First-principles data

- monoclinic Rb3Nd2TbS6 (C2/m): r2SCAN+rVV10 shifted to the HSE06 gap n∞ 2.16, ε_inf 4.66, n(589 nm) 2.26, birefringence in the long-wavelength limit 0.101, birefringence at a wavelength of 589 nm 0.129, V-number 14
- monoclinic Ba2ErBiO6 (C2/m): r2SCAN shifted to the HSE06 gap n∞ 2.03, ε_inf 4.11, n(589 nm) 2.08, birefringence in the long-wavelength limit 0.011, birefringence at a wavelength of 589 nm 0.012, V-number 26
- monoclinic SrYbF5 (C2/c): r2SCAN shifted to the HSE06 gap n∞ 1.47, ε_inf 2.15, n(589 nm) 1.47, birefringence in the long-wavelength limit 0.017, birefringence at a wavelength of 589 nm 0.017, V-number 160
- monoclinic Rh(Se2O5)(SeO4) (Cc): r2SCAN shifted to the HSE06 gap n∞ 2.34, ε_inf 5.46, n(589 nm) 1.91, birefringence in the long-wavelength limit 0.161, birefringence at a wavelength of 589 nm 0.217, optical absorption edge at 1 μm⁻¹ (direct transitions only) 1.46 eV
- NaAg2CeBr6 (R3): r2SCAN+U shifted to the HSE06 gap n∞ 1.88, ε_inf 3.52, n(589 nm) 1.92, birefringence in the long-wavelength limit 0.004, birefringence at a wavelength of 589 nm 0.005, V-number 28
- tetragonal Li2SrGeS4 (I-42m): r2SCAN shifted to the HSE06 gap n∞ 2.15, ε_inf 4.62, n(589 nm) 2.22, birefringence in the long-wavelength limit 0.021, birefringence at a wavelength of 589 nm 0.026, V-number 21
- YAlGeO5 (C2/c): r2SCAN shifted to the HSE06 gap n∞ 1.83, ε_inf 3.36, n(589 nm) 1.85, birefringence in the long-wavelength limit 0.092, birefringence at a wavelength of 589 nm 0.096, V-number 53
- triclinic Rb2Cu(H2P2O7)2·2H2O (P-1): r2SCAN shifted to the HSE06 gap n∞ 1.48, ε_inf 2.18, n(589 nm) 1.48, birefringence in the long-wavelength limit 0.041, birefringence at a wavelength of 589 nm 0.043, V-number 96
- Np(PO4)F (P21/c): r2SCAN shifted to the HSE06 gap n∞ 1.76, ε_inf 3.10, n(589 nm) 1.79, birefringence in the long-wavelength limit 0.064, birefringence at a wavelength of 589 nm 0.069, V-number 37
- monoclinic MgMn3CrO8 (Cm): r2SCAN+U shifted to the HSE06 gap n∞ 2.20, ε_inf 4.86, n(589 nm) 2.31, birefringence in the long-wavelength limit 0.093, birefringence at a wavelength of 589 nm 0.116, optical absorption edge at 1 μm⁻¹ (direct transitions only) 2.65 eV
- orthorhombic LaCrSe3 (Pnma): r2SCAN shifted to the HSE06 gap n∞ 3.33, ε_inf 11.1, n(589 nm) 3.69, birefringence in the long-wavelength limit 0.255, birefringence at a wavelength of 589 nm 0.236, optical absorption edge at 1 μm⁻¹ (direct transitions only) 1.30 eV
- monoclinic Ca3Ce2ThAs6 (C2/m): r2SCAN+rVV10 shifted to the HSE06 gap n∞ 3.61, ε_inf 13.1, n(589 nm) 3.00, birefringence in the long-wavelength limit 0.327, birefringence at a wavelength of 589 nm 0.332, optical absorption edge at 1 μm⁻¹ (direct transitions only) 1.30 eV
- O3-NaCrO2 (R-3m): r2SCAN+U shifted to the HSE06 gap n∞ 1.94, ε_inf 3.76, n(589 nm) 1.98, birefringence in the long-wavelength limit 0.150, birefringence at a wavelength of 589 nm 0.165, V-number 34
- monoclinic KCuPdSe5 (P2_1/m): r2SCAN shifted to the HSE06 gap n∞ 3.00, ε_inf 8.97, n(589 nm) 4.31, birefringence in the long-wavelength limit 0.171, birefringence at a wavelength of 589 nm 1.155, optical absorption edge at 1 μm⁻¹ (direct transitions only) 1.89 eV
- monoclinic C4H10ClF2N (P2_1/c): r2SCAN+rVV10 shifted to the HSE06 gap n∞ 1.57, ε_inf 2.47, n(589 nm) 1.58, birefringence in the long-wavelength limit 0.027, birefringence at a wavelength of 589 nm 0.028, V-number 65
- C16H22N8NiO10 (P-1): r2SCAN+rVV10 shifted to the HSE06 gap n∞ 1.73, ε_inf 2.99, n(589 nm) 1.77, birefringence in the long-wavelength limit 0.406, birefringence at a wavelength of 589 nm 0.460, V-number 25
- monoclinic RbKNaBP2 (C2/m): r2SCAN+rVV10 shifted to the HSE06 gap n∞ 2.17, ε_inf 4.73, n(589 nm) 2.41, birefringence in the long-wavelength limit 0.424, birefringence at a wavelength of 589 nm 0.650, V-number 5.4
- orthorhombic Sr2TaO3N (Immm): r2SCAN shifted to the HSE06 gap n∞ 2.22, ε_inf 4.92, n(589 nm) 2.33, birefringence in the long-wavelength limit 0.345, birefringence at a wavelength of 589 nm 0.576, optical absorption edge at 1 μm⁻¹ (direct transitions only) 1.87 eV
- orthorhombic RbLaTeBr2 (Cmcm): r2SCAN+rVV10 shifted to the HSE06 gap n∞ 2.11, ε_inf 4.47, n(589 nm) 2.22, birefringence in the long-wavelength limit 0.231, birefringence at a wavelength of 589 nm 0.298, optical absorption edge at 1 μm⁻¹ (direct transitions only) 1.78 eV
- orthorhombic UTa3O10 (Fddd): r2SCAN+U shifted to the HSE06 gap n∞ 2.08, ε_inf 4.31, n(589 nm) 2.13, birefringence in the long-wavelength limit 0.111, birefringence at a wavelength of 589 nm 0.116, V-number 31
- monoclinic La5Ir2O12 (C2/m): r2SCAN shifted to the HSE06 gap n∞ 2.61, ε_inf 6.81, n(589 nm) 2.05, birefringence in the long-wavelength limit 1.006, birefringence at a wavelength of 589 nm 0.988, optical absorption edge at 1 μm⁻¹ (direct transitions only) 0.85 eV
- tetragonal CeHg2F8 (I-42m): r2SCAN shifted to the HSE06 gap n∞ 1.73, ε_inf 3.00, n(589 nm) 1.78, birefringence in the long-wavelength limit 0.002, birefringence at a wavelength of 589 nm 0.002, V-number 19
- trigonal NaAgGa2Cl8 (P-3): r2SCAN+rVV10 shifted to the HSE06 gap n∞ 1.73, ε_inf 3.01, n(589 nm) 1.76, birefringence in the long-wavelength limit 0.003, birefringence at a wavelength of 589 nm 0.003, V-number 39
- Li6Mn2O7 (P-1): r2SCAN+U shifted to the HSE06 gap n∞ 2.09, ε_inf 4.38, n(589 nm) 2.18, birefringence in the long-wavelength limit 0.104, birefringence at a wavelength of 589 nm 0.130, V-number 16
- orthorhombic SmY3V4O16 (C222): r2SCAN shifted to the HSE06 gap n∞ 2.02, ε_inf 4.09, n(589 nm) 2.07, birefringence in the long-wavelength limit 0.167, birefringence at a wavelength of 589 nm 0.181, V-number 28
- monoclinic BaSc(BO3)2 (C2/c): r2SCAN shifted to the HSE06 gap n∞ 2.81, ε_inf 7.87, n(589 nm) 1.27, birefringence in the long-wavelength limit 1.718, birefringence at a wavelength of 589 nm 0.629, optical absorption edge at 1 μm⁻¹ (direct transitions only) 0.65 eV
- orthorhombic LiCe3S6 (Cmc2_1): r2SCAN shifted to the HSE06 gap n∞ 3.40, ε_inf 11.6, n(589 nm) 3.13, birefringence in the long-wavelength limit 1.383, birefringence at a wavelength of 589 nm 0.259, optical absorption edge at 1 μm⁻¹ (direct transitions only) 0.53 eV
- monoclinic Sr2Sb2S5 (P2_1/c): r2SCAN+rVV10 shifted to the HSE06 gap n∞ 2.48, ε_inf 6.15, n(589 nm) 2.72, birefringence in the long-wavelength limit 0.168, birefringence at a wavelength of 589 nm 0.245, optical absorption edge at 1 μm⁻¹ (direct transitions only) 2.64 eV
- trigonal CsNaNbBr6 (P-31c): r2SCAN+rVV10 shifted to the HSE06 gap n∞ 1.82, ε_inf 3.32, n(589 nm) 1.82, birefringence in the long-wavelength limit 0.056, birefringence at a wavelength of 589 nm 0.086, optical absorption edge at 1 μm⁻¹ (direct transitions only) 1.60 eV
- Cs2Cr(NO3)5 (P3221): r2SCAN+U shifted to the HSE06 gap n∞ 1.63, ε_inf 2.65, n(589 nm) 1.65, birefringence in the long-wavelength limit 0.094, birefringence at a wavelength of 589 nm 0.101, V-number 34
- CsPaPuO6 (Imma): r2SCAN shifted to the HSE06 gap n∞ 2.06, ε_inf 4.26, n(589 nm) 2.18, birefringence in the long-wavelength limit 0.109, birefringence at a wavelength of 589 nm 0.209, optical absorption edge at 1 μm⁻¹ (direct transitions only) 2.52 eV
- BiMgF5 (Immm): r2SCAN shifted to the HSE06 gap n∞ 1.57, ε_inf 2.47, n(589 nm) 1.59, birefringence in the long-wavelength limit 0.034, birefringence at a wavelength of 589 nm 0.031, V-number 42